PBEsol ΔSCF on r²SCAN+rVV10 geometries gives a C atom (in C6H6N; bonded to H and 2 C, and to Cu of the surface) of the adsorbed product of the step aniline → NHPh* + H* (aniline dissociates at a bond to H) on adsorbate-free Cu (111) facet (coverage 1.14 per nm²) (remark: not checked against measurements; the product may have lower forms) a core-level C 1s binding-energy shift (relative to C bonded to H and 2 C in gaseous aniline, C-C 1.39 to 1.40 Å, after adding the adsorbate-free surface's work function) of -0.74 eV.
r2SCAN gives an O atom (bonded to 2 In and 1 Ga; 3.19 Å from the defect) at interstitial H (charge +1; as a hydroxyl; nearest metals Ga at 2.4 Å, Ga at 2.7 Å, Ga at 2.7 Å, Ga at 3.4 Å and In at 3.5 Å) in amorphous oxide with a metal composition of In:Ga:Zn = 2:3:1 (remark: such values missed their lab check; a learned potential made the glass) a quadrupole coupling C_Q of ¹⁷O of 5.24 MHz and a field-gradient asymmetry η of 0.35.
HSE06 predicts that a V_O–N pair near the HfO2/GaN(0001) heterointerface (0.8 Å into the amorphous HfO2 from interface 1, the Ga face, (0001), of GaN against HfO2) (remark: one site in one model; includes a wider rearrangement of the stack; not checked against measurements) has a binding energy (positive if bound) relative to a free N atom (charge +1 before and after) of 4.33 eV, a binding energy (positive if bound) relative to a free N atom (charge 0 before and after) of 4.95 eV and a binding energy (positive if bound) relative to a free N atom (Fermi level at the CBM of GaN) of 7.12 eV.
r²SCAN+rVV10 predicts that the reaction Si-CH3 + HBr → Si-Br + CH4 of one molecule with one Si-CH3 bond in organosilicate glass (SiCOH) with one methyl group to each Si (modelled as Si22C22O33H66) (at one 1.85 Å bond picked for a low transition state, with the attacked Si bonded to 2 O and 2 C, and the leaving C to 3 H and 1 Si at angles of 111°, 111° and 113° to the bond) (remark: this method missed its lab check on reaction energies; the glass is a bond-switching model) has a reaction energy (from the free gas and the empty glass, with the by-product removed to the gas, negative if favourable) of -1.13 eV.
LAK on r²SCAN geometries predicts that an O atom (bonded to 2 In, 1 Ga and 1 Zn; 3.73 Å from the defect) at an O vacancy holding two H (charge 0; as two H on metals; the missing O was bonded to 2 In and 2 Ga; nearest metals Ga at 1.6 Å, Ga at 1.9 Å, In at 2.9 Å, In at 3.4 Å and In at 3.5 Å) in amorphous oxide with a metal composition of In:Ga:Zn = 3:2:1 (remark: such values missed their lab check; a learned potential made the glass; includes a lasting rearrangement of the glass) has a quadrupole coupling C_Q of ¹⁷O of -1.69 MHz.
DD-r²SCAN gives a complex of the oxygen self-interstitial and a tungsten atom occupying an indium lattice site in InGaZnO4 (No. 10) (with its cations ordered, on the In site with 6 O neighbours at a mean 2.19 Å, net spin 1 μB at charge +2 and 0 μB at charge +1, in a metastable form at charge +1) (remark: one charge is never the lowest (negative U); such values missed their lab check) a relaxation energy (charge +2, from the geometry of charge +1) of 1.47 eV, a Huang Rhys factor (charge +2, from the geometry of charge +1) of 65, an effective phonon energy (charge +2, along the +2/+1 configuration coordinate) of 20 meV, a relaxation energy (charge +1, from the geometry of charge +2) of 1.47 eV, a Huang Rhys factor (charge +1, from the geometry of charge +2) of 56 and an effective phonon energy (charge +1, along the +2/+1 configuration coordinate) of 23 meV.
RPBE on rescaled rev-vdW-DF2 geometries predicts that near-surface diffusion of N away from the bulk in Si/Ti-terminated TiSi(210) (axes b < c < a, 1.0 N atoms/nm², from its most stable site 2.15 to 4.3 Å deep to that up to 2.15 Å deep) (remark: not checked against measurements) has an overall barrier (without zero-point energy) of 0.71 eV.
DD-PBE0 on r²SCAN geometries predicts that an extra Mg atom in borophosphosilicate glass with 3 B and 2 P per 14 Si (mean over cells' lowest sites) (remark: not checked against measurements; the glass is a bond-switching model) has a transition level above valence band (+2/0) of 5.47 eV.